Computed values

r2SCAN run on rhombohedral LAO, H_i–Sr_La, in the q = 0 charge state finished: Bader effective charge of an individual O atom at a distance of 3.5 Å from the defect center = -1.56 e, mean Bader charge on 2 O atoms at 3.7 Å from the defect centre = -1.56 e, Bader effective charge of an individual O atom at a distance of 4.1 Å from the defect center = -1.57 e
r2SCAN on r2SCAN+rVV10 geometries run on F-terminated monoclinic HfO2(001) (7.6 bridging F/nm²), O atom (bonded to N, and to Hf of the surface) of intact adsorbed N2O, adsorption density 0.95 nm⁻² (remark: one of several forms of this termination; the surface is metastable, as it has a lower form) finished: ground-state q_Bader(O) = -0.42 e, Bader charge on O in the core-hole state, including the charge of the hole = -0.26 e, ΔN_Bader of the adsorbate (core-hole state minus ground state, overestimates charge transfer) = 0.13
r2SCAN on r2SCAN+rVV10 geometries run on adsorbate-free hexagonal La2O3(0001), surface O atom (bonded to 3 La, and to Si of the adsorbate; 0.5 Å above the adsorbate-free surface's top heavy atom) beside reacted SiH2Cl2 (split into ClH2Si (on La and O) and Cl (on La)), adsorption density 0.83 nm⁻² (remark: other products may be lower; a little less sure, as it converged slowly) finished: Bader charge on O in the core-hole state, including the charge of the hole = -0.92 e
r2SCAN run on monoclinic zirconium dioxide [#14], Ta_Zr–Ge_Zr, charge -1, atom: O with 1 Ta at 2.07 Å and 2 Zr at 2.15 to 2.17 Å, 2.1 Å from the defect finished: O Bader charge q (ground state) = -1.29 e, change in O Bader charge relative to the perfect crystal = 0.07 e
r2SCAN on r2SCAN+rVV10 geometries run on hydroxylated w-ZnO(0001) with a bridging OH coverage of 5.6 nm⁻², surface O atom (bonded to Zn, and to Zn of the adsorbate; accepting an H bond from O; 0.7 Å above the adsorbate-free surface's top heavy atom) beside the adsorbed product of the step O-ZnEt* + H2O2 → O-Zn(OEt)* + H2O (earlier: ZnEt2 binds at O-H and loses Et as C2H6), adsorption density 0.92 nm⁻² (remark: the slab has an unscreened polarization field; the product may have lower forms) finished: ground-state q_Bader(O) = -1.22 e, Bader charge on O in the core-hole state, including the charge of the hole = -0.75 e
r2SCAN run on RuTi [#221], O_i migration, rate-limiting transition state for 3D diffusion, O with 2 Ti and 3 Ru neighbors finished: Bader charge on O = -1.18 e, QTAIM atomic basin volume of O = 8.2 Å^3
r2SCAN on r2SCAN+rVV10 geometries run on (101) surface of α-cristobalite SiO2 with a single-silanol density of 4.9 nm⁻², O atom (in C9H17N2O3Ti; bonded to C and O) of the adsorbed product of the step O-Ti(C5H5)(NMe2)2* + O3 → O-Ti(NMe2)2(C5H5O3)* (earlier: TiCp(NMe2)3 binds at O-H and loses NMe2 as HNMe2), adsorption density 0.61 nm⁻² (remark: the product may have lower forms) finished: ground-state q_Bader(O) = -0.56 e
r2SCAN on r2SCAN+rVV10 geometries run on fluorinated (101) surface of anatase TiO2 carrying 5.2 terminal (singly bonded) and 5.2 bridging F per nm², O atom (bonded to H and C, and to Ti of the surface; donating an H bond to F) of intact adsorbed EtOH, adsorption density 0.86 nm⁻² finished: ground-state q_Bader(O) = -1.18 e, Bader charge on O in the core-hole state, including the charge of the hole = -0.74 e, ΔN_Bader of the adsorbate (core-hole state minus ground state, overestimates charge transfer) = 0.21
r2SCAN run on β-Ga2O3 [C2/m], Li on Ga's site next to Sn on Ga's site, charge -1, on the Ga site with 6 O at 1.94 to 2.07 Å finished: Bader effective charge of an individual O atom at a distance of 3.3 Å from the defect center = -1.31 e, mean Bader charge on 2 O atoms at 3.4 Å from the defect centre = -1.31 e, Bader effective charge of an individual O atom at a distance of 3.5 Å from the defect center = -1.31 e, Bader effective charge of an individual Ga atom at a distance of 4.0 Å from the defect center = 2.00 e, Bader effective charge of an individual Ga atom at a distance of 4.4 Å from the defect center = 1.99 e, Bader effective charge of an individual Ga atom at a distance of 4.7 Å from the defect center = 2.00 e
r2SCAN on r2SCAN+rVV10 geometries run on Mo(110), with half a layer of O in threefold hollows (2×1), surface O atom (bonded to 3 Mo, and to Hf of the adsorbate; 0.2 Å above the adsorbate-free surface's top heavy atom; one of 2 alike) beside reacted Hf(NEt2)4 (split into C12H30HfN3 (on O) and C4H10N (on Mo)), coverage 0.55 per nm² (remark: other products may be lower) finished: ground-state q_Bader(O) = -1.20 e, Bader charge on O in the core-hole state, including the charge of the hole = -0.81 e
r2SCAN run on ZrO2 (monoclinic, (010) orientation) between TiN(001) electrode layers, O atom (bonded to 1 Al at 1.82 Å and 1 Zr at 1.96 Å with an angle of 142°; bonded to the added Al; 4.1 Å into the monoclinic ZrO2(010) from the electrode's outer plane) at Al on Zr's site (2.4 Å into the monoclinic ZrO2(010) from the electrode's outer plane) in a stack (remark: one small model of the interface; the stack has a lower, rebuilt form; includes a wider rearrangement of the stack; the stack's own moments are left out) finished: q_Bader(O) in the ground state = -1.44 e